First-principles data

Q: What does r2SCAN+rVV10 give for P4₂/nmc HfO₂(001) covered by Cmcm TiSi₂(010)?
A: The shortest distance across is 1.96 Å and the interface dipole is -0.178 eV.

Q: What does r2SCAN+rVV10 give for Imma Zn₂SnO₄(001) [spinel (100)] covered by Pbcn FeAl₃Si₂(001)?
A: The shortest distance across is 1.76 Å and the interface dipole is 0.685 eV.

Q: What does r2SCAN+rVV10 give for P63/mmc Co(10-10) on P4/nmm NdOBr(001)?
A: The shortest distance across is 2.55 Å and the interface dipole is 1.20 eV.

Q: What does r2SCAN+rVV10 give for P-31c Ti3O(0001) on Fd-3m Si(111)?
A: The shortest distance across is 2.47 Å and the interface dipole is 0.193 eV.

Task: estimate the r2SCAN+rVV10 result for P4mm BaTiO₃(110) covered by P6₃/mmc Ru(0001).
Answer: shortest distance across 2.00 Å and interface dipole 1.46 eV

Task: estimate the r2SCAN+rVV10 result for P-3m1 MgBr₂(0001) covered by Im-3m Cs(110).
Answer: shortest distance across 3.74 Å and interface dipole 0.0241 eV

Task: estimate the r2SCAN+rVV10 result for F-43m SiC(110) covered by Cmcm Zr₃AlN(001).
Answer: shortest distance across 1.98 Å and interface dipole -1.31 eV

Q: What does r2SCAN+rVV10 give for Pm-3m BaZrO₃(100) covered by Fm-3m TiN(100)?
A: The shortest distance across is 2.16 Å.

Task: estimate the r2SCAN+rVV10 result for P-3m1 Mg₃Sb₂(10-11) covered by Im-3m Li(100).
Answer: shortest distance across 2.69 Å and interface dipole -0.00948 eV

Task: estimate the r2SCAN+rVV10 result for Pn-3m Cu₂O(110) covered by Pm-3m CsCl(110).
Answer: shortest distance across 2.15 Å

Q: What does r2SCAN+rVV10 give for Pm-3m YZn(110) on P63mc GaN(11-20)?
A: The shortest distance across is 2.13 Å and the interface dipole is -0.928 eV.

Q: What does r2SCAN+rVV10 give for P31c Si₃N₄(10-10) covered by Im-3m Fe(110)?
A: The shortest distance across is 1.96 Å and the interface dipole is -0.910 eV.